Simulation summary

Compound  Symmetry  Case  Functional  Remark  Result
Ba2Sr4N3H3  C2/m  +1.5% biaxial strain in the (010) plane, other dimensions held  GGA-PBEsol  doubtful  directional harmonic mean hole mass ⟨1/m_h*⟩⁻¹ 1.648 m_e
monoclinic C2H8N2  P21/c  at p = 1 GPa  TASK  doubtful  directional harmonic mean hole mass ⟨1/m_h*⟩⁻¹ 1.242 m_e
SrHfSe3  Amm2  -  TASK  doubtful  directional harmonic mean hole mass ⟨1/m_h*⟩⁻¹ 0.623 m_e
cubic Ta3Ba4NaO12  Im-3m  sheared by +1.5% between the [110] and [001] axes  HSE06 hybrid DFT  doubtful  directional harmonic mean hole mass ⟨1/m_h*⟩⁻¹ 0.975 m_e
orthorhombic ZnBa2S3  Pnma  (001) in-plane biaxial strain of -0.8%  optB88-vdW  -  directional harmonic mean hole mass ⟨1/m_h*⟩⁻¹ 0.702 m_e
C7H5Br2NO2  P-1  at 3 GPa  r2SCAN+D3(BJ)  doubtful  directional harmonic mean hole mass ⟨1/m_h*⟩⁻¹ 2.323 m_e
trigonal Al2In2STe3  P3m1  -  HLE17  -  directional harmonic mean hole mass ⟨1/m_h*⟩⁻¹ 0.402 m_e
Sc2InGaO6  R3  -0.75% uniaxial strain along [11-20]  mBJ  doubtful  directional harmonic mean hole mass ⟨1/m_h*⟩⁻¹ 2.479 m_e
SrIn2O4  C2/m  on the lattice of SrBi2O4  DFT-LDA  -  directional harmonic mean hole mass ⟨1/m_h*⟩⁻¹ 1.987 m_e
wurtzite-derived BeSiN2  -  (010) in-plane biaxial strain of -1%  r2SCAN meta-GGA  -  directional harmonic mean hole mass ⟨1/m_h*⟩⁻¹ 0.755 m_e; E_strained − E_unstrained 3.212 meV atom⁻¹; average in-plane stress (tensile positive) -5.801 GPa
orthorhombic InSc3YN5  Imm2  -  r2SCAN meta-GGA  -  directional harmonic mean hole mass ⟨1/m_h*⟩⁻¹ 0.458 m_e; median of the optical transition energies 5.348 eV
orthorhombic GeO2  Ama2  -  r2SCAN meta-GGA  -  directional harmonic mean hole mass ⟨1/m_h*⟩⁻¹ 4.603 m_e; median of the optical transition energies 11.00 eV
Rb2KAu3Sb2  R-3m  -  GGA-PBEsol  -  directional harmonic mean hole mass ⟨1/m_h*⟩⁻¹ 0.460 m_e
rhombohedral CNH6F  R3m  -  r2SCAN meta-GGA  doubtful  directional harmonic mean hole mass ⟨1/m_h*⟩⁻¹ 3.714 m_e
rhombohedral Ga4CdSb4Se  R3m  -  mBEEF  doubtful: the gap is so narrow that the bands may be inverted  directional harmonic mean hole mass ⟨1/m_h*⟩⁻¹ 0.049 m_e
tetragonal MgB2SiN4  I-42m  -  mBJ  doubtful  directional harmonic mean hole mass ⟨1/m_h*⟩⁻¹ 1.859 m_e